free-standing (111) slab of polar orthorhombic (Pca21) Hf$_{0.5}$Zr$_{0.5}$O$_2$ with 5 cation layers, peroxide-forming O adatoms at a coverage of 4 per 45 Å² on each side, polar axis along [001], Hf and Zr on alternating planes | r2SCAN+rVV10 (remark: not checked against measurements; includes the effect of the field from its faces' net charge) | surface excess energy per unit area relative to the parent crystal and gaseous O$_2$ at 0 K, averaged over both sides 2.282 J m-2 | excess energy over the bulk monoclinic (P21/c) polymorph and free O$_2$ molecules at 0 K 685.2 meV per cation | ΔE$_{rxn}$ for bare film + O$_2$ → surface peroxide, per O added (negative if exothermic) 0.439 eV